We ran PBEsol on Si: the Si(001) surface with 1 C, 1 Ge and 1 H added, structure 6f394e and found that its net change in energy since the start is -0.15 eV. When m-HfO2 with 1 Mg and 1 O atoms added (q = +2, structure 762896) is calculated with PBEsol, the net change in energy since the start is 0.23 eV.